First-principles data

We ran MACE-MPA-0 (machine-learned potential) on MnCdSeTe (No. 119) (remark: not the ground state) and found that its E$_{f}$ is -0.4 eV/atom.
When ZrTi3O8 (P-4m2) is calculated with DFT (LDA), the E$_{f}$ is -3.5 eV/atom.